| compound | symmetry | system | functional | remark | result |
|---|---|---|---|---|---|
| cubic silicon carbide | F-43m, #216 | in shear on (110) along [1-10], other stresses relaxed | r2SCAN | - | strain energy at 42% shear strain 708.5 meV atom⁻¹; strain energy at 45.5% shear strain 820.2 meV atom⁻¹; strain energy at 49% shear strain 936.8 meV atom⁻¹; strain energy at 52.5% shear strain 1057.6 meV atom⁻¹; strain energy at 56% shear strain 1177.3 meV atom⁻¹ |
| hexagonal tantalum nitride | P-62m, #189 | ε-phase structure, in tension along [2-1-10], other stresses relaxed | r2SCAN | - | stored elastic energy at 20.9% elongation 520.3 meV atom⁻¹; stored elastic energy at 21.2% elongation 531.4 meV atom⁻¹; stored elastic energy at 22.5% elongation 518.8 meV atom⁻¹ |
| cubic tantalum carbide | Fm-3m, #225 | in shear on (110) along [1-10], other stresses relaxed | r2SCAN | past the first instability in r2SCAN | strain energy at 24.5% shear strain 463.4 meV atom⁻¹ |